WC gives trigonal Nb2Mo2CN3 [P3m1] a N(E) within ~0.4 eV of E_F of 0.416 states/eV per atom. SCAN+rVV10 gives the Rh_Ga^× defect in cubic Li2RhGa [F-43m] (periodic cell with 32 atoms) (remark: doubtful: the cell isn't fully relaxed) a N(E) within ~0.4 eV of E_F of 0.389 states/eV per atom. DFT-LDA gives Te substituting for Se in Pd5InSe [P4/mmm] (1 in 4) a N(E) within ~0.4 eV of E_F of 0.433 states/eV per atom. r2SCAN+SOC predicts that the Y_Al^× defect in trigonal Y3CuGa2Al3 [P31m] (periodic cell with 27 atoms) has a N(E) within ~0.4 eV of E_F of 0.424 states/eV per atom.